First-principles data

crystal & case & functional & P-C distance at the transition state (a bond that the reaction forms) [Å] & H-C distance at the transition state (a bond that the reaction forms) [Å] & P-H distance at the transition state (a bond that the reaction breaks) [Å] & lower bound on the transition state's imaginary frequency [cm-1] \\
\hline
otherwise H-covered 4H-SiC(0001) with bilayer steps & reaction PH3(g) → PH2* + H* (dissociative adsorption) at two neighbouring atoms of a step's edge (bare C and bare C), 2.62 nm² cell & r2SCAN+rVV10 & 1.79 & 1.90 & 1.53 & 678 \\